Simulation summary

Calculations on RuO4 adsorbed on a full inhibitor layer of methanethiol (bound by MeSH → CH3S* + ½ H2; 6.3 per nm²) on bare Ru(0001) (1.57 nm² cell) with transition-state theory on rev-vdW-DF2//r2SCAN+rVV10 (remark: not checked against measurements; the adsorbed precursor is ionized, so this holds only at about one per cell; with estimated vibrations) yield a Arrhenius activation energy of molecular desorption (250 °C) of 1.15 eV, a log10 of the rate constant of molecular desorption in s⁻¹ (150 °C) of 1.6, a log10 of the rate constant of molecular desorption in s⁻¹ (250 °C) of 4.3 and a log10 of the rate constant of molecular desorption in s⁻¹ (350 °C) of 6.1.
With ωB97M-V//ωB97X-D3(BJ), we obtain for gaseous Si(SiH3) (name: (silyl)silicon) a change in the cation's energy on relaxing from the neutral's geometry of -0.12 eV and a change in the anion's energy on relaxing from the neutral's geometry of -0.13 eV.
Calculations on the reaction Mo(CO)6 → Mo(CO)5* + CO at a full inhibitor layer of methanesulfonic acid (bound by MeSO3H + OH* → CH3SO3* + H2O; 3.4 per nm²), less one molecule per cell, on amorphous SiO2 surface with an OH density of 4.1 nm⁻² (1.45 nm² cell, gas at 10 Pa) with transition-state theory on r2SCAN+rVV10 (remark: not checked against measurements; one patch of a glass that a learned potential made; the slab has a lower form; with estimated vibrations) yield a log10 of the net rate per site in s⁻¹, ignoring competing reactions (150 °C) of -7.9, a log10 of the net rate per site in s⁻¹, ignoring competing reactions (250 °C) of -6.3 and a log10 of the net rate per site in s⁻¹, ignoring competing reactions (350 °C) of -5.2.
With HSE06-D3(BJ)//r2SCAN+rVV10, we obtain for the reaction Ru(EtCp)2 → Ru(EtCp)* + EtCp* (Ru(EtCp)2 = bis(ethylcyclopentadienyl)ruthenium) on amorphous TiO2 with 4.1 OH per nm² (1.46 nm² cell) (remark: not checked against measurements; one patch of a glass that a learned potential made) a reaction energy (from the separated reactants to the adsorbed products, with the surface annealed) of 0.58 eV.
Calculations on the reaction Mo(C6H6)2* → Mo(cyclo[CCHCHCHCHCH])(C6H6)* + H* on Mo(110) precovered with 4.6 H per nm² (1.75 nm² cell) with r2SCAN+rVV10//rev-vdW-DF2 (remark: the same calculation in rev-vdW-DF2 missed its lab check on clean surfaces' barriers; any barrier to entering the layer is left out) yield an energy of the transition state relative to the gas-phase reactant of -1.44 eV.
Calculations on an O atom (bonded to 2 In and 1 Zn at 1.92 to 2.13 Å) in amorphous In-Ga-Zn-O (In:Ga:Zn = 3:1:2) (defect-free, quenched sample 2) with DFT-r2SCAN (remark: such values missed their lab check; a learned potential made the glass; the sign means little, as η is near 1) yield a quadrupole coupling C_Q of ¹⁷O of 5.39 MHz and a field-gradient asymmetry η of 0.91.
With HSE06 (relaxed in HSE06), we obtain for V_O defect in amorphous In-Ga-Zn oxide, In/Ga/Zn = 2/1/1 (171-atom sample no. 5, Fermi level at the conduction band minimum, against ½O2) (remark: a learned potential made the glass; not checked against measurements; corrected for the glass's own relaxation) a formation energy at the most stable site (charge +2) of 2.15 eV.
Calculations on columnar-ordered Mg-substituted wurtzite ZnO (Mg on 50% of cation sites, filled columns parallel to the c axis) (stress-free, Zn24Mg24O48 cell) with DFT-HSE06 (remark: the same calculation in r2SCAN+rVV10 missed its lab check) yield an optical permittivity perpendicular to c of 3.16 and an optical permittivity along c of 3.22.